[HSE06 hybrid DFT] N on O's site with added F near the interface of amorphous SiO2 on amorphous InGaZnO4 (model 2), 6.4 Å into the amorphous InGaZnO4 from interface 1 (remark: one site in one model; a metastable level; the glass itself may hold the carrier; includes a wider rearrangement of the stack; an unsure charge correction; this method missed its lab check): E(+3/+2) − E_V, with E_V of amorphous InGaZnO4 = 2.22 eV